Calculated properties

r2SCAN on HSE06 geometries gives Pt in an interstitial position (Pt<sub>i</sub>) in low quartz (SiO<sub>2</sub>) (charge +1, spin 1/2, about C2 symmetry, nucleus: Si with 4 O at 1.59 to 1.67 Å, 2.78 Å from the atom with the most spin, mean of 2 alike) (remark: the isotropic part lacks core polarization) an isotropic hyperfine interaction with the ²⁹Si nucleus of 3.24 MHz and a b(²⁹Si) (A∥ = a + 2b) of -0.43 MHz.

DD-PBE0 on HSE06 geometries gives the Mn–B complex (Mn<sub>i</sub>–B<sub>Si</sub>) in diamond cubic Si [#227] (charge 0, spin 2, about Cs symmetry, nucleus: Si with 4 Si at 2.35 to 2.36 Å, 4.8 Å from the atom with the most spin, mean of 2 alike) (remark: the isotropic part lacks core polarization) an isotropic hyperfine interaction with the ²⁹Si nucleus of -4.09 MHz and a b(²⁹Si) (A∥ = a + 2b) of -0.87 MHz.

r2SCAN on HSE06 geometries predicts that the O–B complex (O<sub>C</sub>–B<sub>C</sub>) in 4H-SiC (4H polytype, charge 0, spin 1/2, on the hexagonal site of C and the quasi-cubic site of C, about Cs symmetry, nucleus: Si with 4 C at 1.86 to 1.90 Å, 3.09 Å from the atom with the most spin, mean of 2 alike) (remark: the isotropic part lacks core polarization) has an isotropic hyperfine interaction with the ²⁹Si nucleus of -29.6 MHz and a b(²⁹Si) (A∥ = a + 2b) of -1.21 MHz.

DD-PBE0 on HSE06 geometries predicts that C on Si's site next to interstitial H in beta-Si3N4 [P63/m] (charge 0, spin 1/2, about Cs symmetry, nucleus: Si with 4 N at 1.72 to 1.77 Å, 2.79 Å from the atom with the most spin, mean of 2 alike) (remark: this charge is never the stable one; the isotropic part lacks core polarization) has an isotropic hyperfine interaction with the ²⁹Si nucleus of -2.40 MHz and a b(²⁹Si) (A∥ = a + 2b) of -1.11 MHz.

PBEsol on HSE06 geometries gives the H–Al complex (H<sub>i</sub>–Al<sub>Si</sub>) in Si<sub>2</sub>N<sub>2</sub>O [#36] (charge -1, spin 1/2, about C1 symmetry, nucleus: Si with 1 O at 1.62 Å and 3 N at 1.71 to 1.73 Å, 2.89 Å from the atom with the most spin) (remark: this charge is never the stable one; the isotropic part lacks core polarization) an isotropic hyperfine interaction with the ²⁹Si nucleus of -0.73 MHz and a b(²⁹Si) (A∥ = a + 2b) of -0.54 MHz.